First-principles data

A surface Zn atom (bonded to 3 O, and to O of the adsorbate; 1.3 Å below the adsorbate-free surface's top heavy atom) beside adsorbed atomic O on hydroxyl-terminated wurtzite ZnO(0001) with bridging OH at a surface density of 5.6 nm⁻² (adsorbed at an areal density of 0.92/nm²) was studied in r²SCAN on r²SCAN+rVV10 geometries (remark: the slab has an unscreened polarization field; a bond of the surface opens), where its ground-state q$_{Bader}$(Zn) equals 1.29 e and its final-state Bader charge of Zn, including the core-hole charge equals 1.85 e.